Simulation summary

| Crystal | Symmetry | Case | Method | Remark | Result |
|---|---|---|---|---|---|
| a-In-Zn-O (cation ratio In:Zn = 1:2) | - | O atom (neighbours Zn at 1.93 Å (which has 4 O), Zn at 1.94 Å (4 O), Zn at 1.99 Å (4 O), Zn at 2.00 Å (4 O)), sample 6, generated by quenching, no defect introduced, smeared by 1 eV, energy axis anchored to the peak position measured for ZnO | r²SCAN with a full core hole | such values missed their lab check; a learned potential made the glass | O K-edge absorption onset at a cross section of 0.25 Mb 532.44 eV; centre of gravity of the oxygen K-edge X-ray absorption spectrum over 528–548 eV 538.71 eV; location of the 1st of 2 maxima in the O K-edge absorption cross-section 534.5 eV; hν at the 2nd of 2 O K-edge absorption maxima 536.4 eV |
| gas-phase conversion of RuO(NH2)F3 to RuO(NH2)2F2 via protonolysis by NH3 with release of HF | - | - | ωB97X-D3(BJ) | - | new Ru–N bond length in the first product 1.85 Å; BO_Mayer(Ru–N) of the new bond in product 1 1.13; Hirshfeld charge of Ru in the first product 0.87 e; H-F distance (new bond, second product) 0.93 Å; Mayer bond order between the newly bonded H and F atoms in the second product 0.97 |
| a-In-Ga-O (cation ratio In:Ga = 2:1) | - | Ga atom (bonded to 4 O; to 5 O without the defect; 3.01 Å from the defect) at an O vacancy holding two H (charge +2; as one H on metal and a hydroxyl; the missing O was bonded to 2 In and 2 Ga; nearest metals Ga at 1.9 Å, In at 2.2 Å, In at 2.3 Å, Ga at 3.3 Å and Ga at 3.5 Å) | r2SCAN | such values missed their lab check; a learned potential made the glass | gallium-71 quadrupolar coupling C_Q -14.7 MHz; asymmetry parameter of the nuclear quadrupole interaction 0.32 |
| Ta3N5 with an amorphous structure | - | one He atom, at one cell's bottleneck, in a ring of 4 Ta and 4 N atoms, centred 1.66 Å from the nearest atom of the undisturbed glass, closest contact He to N 1.94 Å | r²SCAN+rVV10 | a learned potential made the glass | hopping distance for the barrier crossing 3.8 Å; largest net host-atom displacement for the hop across the barrier 0.1 Å; single-hop migration barrier from the shallower site (coarser settings) 1.09 eV; diffusion barrier of that individual hop from its more stable site, with coarser settings 1.67 eV |
| adsorbed cyclo[CH2CH2CHCHCHCHCHCH] on η2-phase CuAl(001) with Al/Cu termination (lattice axes ordered b < c < a) | - | - | rev-vdW-DF2 | - | closest C(ads)–Al(surf) contact 2.04 Å; longest C–C bond in the adsorbed species 1.54 Å |
| 4H-SiC | - | Si_C–S_C pair, 4H polytype, charge +2, C1 symmetry, local vibrational mode: the 2nd highest of 3, in a phonon gap | HSE06 at r²SCAN's lattice | its lab check passed, but had no case like this | harmonic wavenumber ν̃ 684 1/cm |
| the reaction Si3H8* → SiH3SiH2SiH2* + H* on Si-terminated NiSi2(111) precovered with 5.2 CH2CHCH2 per nm² | - | 1.15 nm² cell | optB88-vdW//rev-vdW-DF2 | the same calculation in rev-vdW-DF2 missed its lab check on clean surfaces' barriers; the surface itself rearranges; the layer has a lower arrangement that the search missed; the search may have missed a lower arrangement of the layer; the barrier may be too low, as DFT didn't follow the whole path | ETS − EIS, with the adsorbed reactant as initial state 2.15 eV; activation energy of the reverse reaction from the separately adsorbed products 2.21 eV |
| hydroxylated (101) face of α-cristobalite SiO2 with 4.9 OH nm⁻² present as single silanols | - | band of the O-H stretch of hydrogen-bonded OH bonded to Hf and Si (one mode per cell) at the reacting site after the step O-HfCl3* + H2 → O-HfHCl2* + HCl (earlier: HfCl4 binds at O-H and loses Cl as HCl), lateral cell size 1.6 nm² | r²SCAN+rVV10 | such values missed their lab check in r2SCAN+rVV10; the product may have lower forms | band position (harmonic approximation) 3552 1/cm; harmonic wavenumber after deuteration (H → D) 2587 1/cm |
| dangling bond on a Si atom bonded to three N, with Br added, near the interface of Si3N4 on the polar orientations of GaN | - | 1.0 Å into amorphous Si3N4 from interface 2 (N face, (000-1), of GaN) | r2SCAN | one site in one model; a lower structure may be missing; the defect moves or rebonds away from this site; the same calculation in HSE06 missed its lab check | +1/0 CTL relative to the GaN VBM 1.26 eV |
| Ni3Si | Pm-3m | Ar trapped at a vacancy of Si, Ar next to 12 Ni | r2SCAN | not checked against measurements; the lowest interstitial has a host atom off its site, which may take a high barrier to reach; in the undisturbed crystal it would dissolve less, bind to vacancies more strongly and perhaps move faster; the small cell strains the interstitial, raising its energy | interstitial Ar–vacancy binding energy without zero-point correction (positive = attractive) 6.57 eV; ZPE-corrected binding energy of interstitial argon to the vacancy (positive for attraction) 6.58 eV |
| Si3Ge (space group P-4m2) in which Te replaces 3.12% of the Ge atoms (3.8×10²⁰ cm⁻³) | - | neutral dopants arranged periodically in an ordered alloy, fixed undoped r2SCAN cell, without spin-orbit interaction | HSE06 on r²SCAN geometries | this method missed its lab check | computed ΔEg on doping (host-like band edges) -0.282 eV |
| Ti | No. 194 | free-standing 0.93 nm thick (0001) film, 4 atomic layers thick, [11-20] transport direction, T = 300 K | PBEsol on rescaled r²SCAN geometries | not checked against measurements; the relaxation wasn't fully converged; functionals differ widely on its moments | conductance per unit width in the ballistic limit 12.1 G₀/nm; ballistic conductance per unit area 1.02 ×10¹⁵ S/m²; conductance per unit cross section relative to bulk in the ballistic limit 1.56; electrical conductivity normalized to the bulk value for the same constant relaxation time 1.25; ratio of majority-spin to total ballistic conductance 42 % |